DFT results

* In3SbAs2 (Cmc21): DFT-HSE06 calculated smallest valence-to-conduction band separation at the same k-point 0.42 eV, calculated SOC-corrected band gap 0.25 eV
* BiSiAsO5 (R3): DFT-r2SCAN net spin moment 0.00 μB/atom
* Zr9N10 (P63/mmc): DFT-PBEsol theoretical density 7.04 g/cc, energy relative to competing phases 64 meV/atom, Fermi-level density of states 0.21 per eV per atom
* (C3AsN3F8)3(C3AsN3IF7) (P1), (101) slab: r2SCAN+rVV10 E_surf 0.12 J m⁻²
* NiPdGe (P63/mmc): DFT-PBEsol shear modulus of elasticity 52 GPa, modulus of elasticity 143 GPa
* AgCu2TaTe4 (P-42m): HSE06 with spin-orbit coupling HSE06 direct–fundamental gap difference including SOC 0.69 eV, SOC-induced band gap narrowing (HSE06) 0.15 eV
* SrCa(SO4)2 (Pmmn), (010) surface: DFT-r2SCAN E_surf 0.37 J m⁻²
* Ni2GeAs (R-3m): r2SCAN+rVV10 theoretical density 7.23 g/cc, cohesive energy Ec 4.32 eV/atom, Fermi-level density of states 0.39 per eV per atom